DFT results

Crystal & Space group & Case & Functional & Remark & Surface energy per unit area [J m-2] \\
\hline
hafnium germanate (HfGeO$_{4}$) & P$\bar{4}$2$_{1}$m, #113 & (100)-oriented surface, 6.9 Å film & PBEsol & - & 1.14 \\
NaCd$_{4}$P$_{3}$ & R$\bar{3}$m, #166 & (11$\bar{2}$0)-oriented surface, 8.6 Å film & r2SCAN+D3(BJ)+SOC & doubtful: it includes the strain energy of another functional's geometry & 0.77 \\
Sc$_{3}$BC$_{3}$ & P4/mmm, #123 & (110)-oriented surface, 4.7 Å film & LDA & doubtful: it includes the strain energy of another functional's geometry & 1.49 \\
CoNiCu$_{3}$ & I4mm, #107 & (110)-oriented surface, 5.3 Å film & HSE06 & doubtful: it includes the strain energy of another functional's geometry & 1.38 \\
Fe$_{3}$Al$_{2}$ & Fdd2, #43 & (100)-oriented surface, 4.3 Å film & HISS & doubtful: it includes the strain energy of another functional's geometry & 1.49 \\
Ag2SiSe3 & P21/c & (010) surface, 10.3 Å film & N12 & doubtful: it includes the strain energy of another functional's geometry & 0.17 \\
Na2ZnPH & P21/m & (100) surface, 17.9 Å film & PBEsol+D3(BJ) & doubtful: it includes the strain energy of another functional's geometry & 0.56 \\
La3Y2Au3 & Immm & (010) surface, 8.0 Å film & r²SCAN & - & 0.85 \\